First-principles data

- H2O2 adsorbed on TiN(111) terminated by a complete O layer on the sites of the next N layer, adsorbed as the whole molecule, 1.08 per square nanometre: r2SCAN+rVV10 (remark: an idealized termination; at best metastable, as a reacted form is lower in r2SCAN+rVV10) total Bader charge summed over the adsorbate atoms, net of nuclear charge 0.06 e, work function change upon adsorption -0.31 eV
- Sn(NMe2)4 adsorbed on hydroxylated bixbyite Y2O3(111), with 3.1 bridging OH per nm², coverage 0.52 per nm², intact: r2SCAN+rVV10 total Bader charge summed over the adsorbate atoms, net of nuclear charge -0.17 e, vacuum level shift ΔE_vac due to adsorption 0.13 eV
- CCCCC adsorbed on Ru/Si-terminated CsCl-type RuSi(110): rev-vdW-DF2 q_Bader(ads) -2.02 e, work function change upon adsorption at one adsorbate per 0.97 nm² 0.20 eV, top harmonic vibrational frequency of the adsorbed species 1741 cm-1
- O adatom on Mo(110) precovered with 9.1 O atoms per nm², simulation cell of 1.75 nm² in the surface plane: rev-vdW-DF2 q_Bader(ads) -1.04 e, adsorption-induced work function change 0.12 eV, top harmonic vibrational frequency of the adsorbed species 498 cm-1
- Sb(SiMe3)3 adsorbed on hydroxylated α-Al2O3(0001), with 15.3 bridging OH per nm², adsorbed as the whole molecule, 0.73 per square nanometre: r2SCAN+rVV10 total Bader charge summed over the adsorbate atoms, net of nuclear charge 0.08 e, vacuum level shift ΔE_vac due to adsorption -0.14 eV
- adsorbed BBB on Rh(111): rev-vdW-DF2 q_Bader(ads) 0.40 e, work function change upon adsorption at one adsorbate per 1.01 nm² 0.06 eV, top harmonic vibrational frequency of the adsorbed species 910 cm-1
- Al(N(CH3)3) adsorbed on Al-terminated Al3Ta(110): rev-vdW-DF2 q_Bader(ads) 0.13 e, work function change upon adsorption at one adsorbate per 1.4 nm² -0.98 eV, top harmonic vibrational frequency of the adsorbed species 3028 cm-1
- SiHCH2CHCH2/PtSi(011), Si-terminated, axes b < a < c: rev-vdW-DF2 q_Bader(ads) -0.67 e, work function change upon adsorption at one adsorbate per 1.58 nm² -0.45 eV, top harmonic vibrational frequency of the adsorbed species 2992 cm-1
- acetic acid adsorbed on dried amorphous SiO2, with strained, exposed Si and 1.4 free OH per nm², coverage 0.69 per nm², intact: r2SCAN+rVV10 (remark: one small patch, and a learned potential made the glass; the surface is metastable, as it has a lower form; at best metastable, as a reacted form is lower in r2SCAN+rVV10) total Bader charge summed over the adsorbate atoms, net of nuclear charge -0.03 e, vacuum level shift ΔE_vac due to adsorption -0.84 eV
- adsorbed CHNH on Cu(111): rev-vdW-DF2 q_Bader(ads) -0.40 e, work function change upon adsorption at one adsorbate per 0.9 nm² -0.73 eV, top harmonic vibrational frequency of the adsorbed species 3287 cm-1
- Ir(cyclo[CH2CHCHCHCHCH])(EtCp) adsorbed on Ir(211): rev-vdW-DF2 q_Bader(ads) -0.17 e, work function change upon adsorption at one adsorbate per 1.82 nm² -1.15 eV, top harmonic vibrational frequency of the adsorbed species 3103 cm-1
- ring-closed CCHCHCHCH adsorbed on the silicon-terminated (111) face of CoSi2: rev-vdW-DF2 q_Bader(ads) -1.07 e, work function change upon adsorption at one adsorbate per 1.12 nm² -0.59 eV, top harmonic vibrational frequency of the adsorbed species 3133 cm-1